DFT results

Ca2 Mg1 N1 Sn1 in P4/mmm, No. 123; r2SCAN; spectral position of the reflectivity minimum 590 nm; reflectance at the local minimum of the reflection spectrum 27 %
Pt1 Zn1 Zr1 in Cmcm, No. 63; r2SCAN; Fermi-level density of states 0.53 per eV per atom
C12H11ClN4O2Pd in C2/m; r2SCAN+rVV10; conduction-band effective mass 4.10 mₑ
Au1 Mo1 Zr6 in I4/mmm, No. 139; r2SCAN; principal EFG component V_zz at the Mo site -8.08 ×10²¹ V/m²; quadrupole asymmetry parameter for molybdenum 0.00; magnitude of the Mo quadrupole coupling constant 4.30 MHz; highest-frequency Mo NQR line 1.29 MHz
gamma''-NbNi3 in I4/mmm; r2SCAN; minimum Nb–Ni interatomic distance 2.55 Å; nearest-neighbour Ni–Ni distance 2.55 Å
Ge2 S1 Te2 in Cmc2_1, No. 36; r2SCAN+rVV10; optical reflectivity R at 450 nm 53 %; optical reflectivity R at 550 nm 45 %; optical reflectivity R at 633 nm 45 %; optical reflectivity R at 650 nm 45 %
Co3 Mn1 O8 in P6_3mc, No. 186; r2SCAN+U; m_e* in the ab plane 13 mₑ; electron effective mass along [001] 10 mₑ
Ac2 Si3 Zn6 in P-62m, No. 189; r2SCAN; imaginary part of the interband dielectric function at 3 eV 25; imaginary part of the interband dielectric function at 5 eV 7.1
Pd9Pt2Ag in P4/mmm; r2SCAN; modulus of the Pd atomic spin moment with SO coupling 0.22 Bohr magnetons; modulus of the Pt atomic spin moment with SO coupling 0.21 Bohr magnetons; net spin magnetic moment including spin–orbit interaction 2.28 μB per formula unit
F4 Ir1 in Cmce, No. 64; r2SCAN+rVV10 shifted to the HSE06 gap; n(0) 2.09; ε_∞ 4.36; n(589 nm) 1.99; long-wavelength birefringence 0.288; birefringence Δn at 589 nm 0.381; photon energy at which the direct absorption coefficient reaches 1 μm⁻¹ 1.84 eV
Br6 Cs1 In1 Sn1 in P312, No. 149; r2SCAN; bandgap (r2SCAN, SOC not included) 2.39 eV
Ca3 Mn2 O12 W2 in P1, No. 1; r2SCAN+U; electron effective mass m_n* (density of states) 3.4 mₑ; CB effective density of states at 300 K 1.5e+20 per cm³; separation between the lowest conduction band and the next one of the same spin 0.39 eV; effective mass of holes 5.4 mₑ; valence band DOS mass 5.1 mₑ; valence band effective density of states N_v at 300 K 2.9e+20 per cm³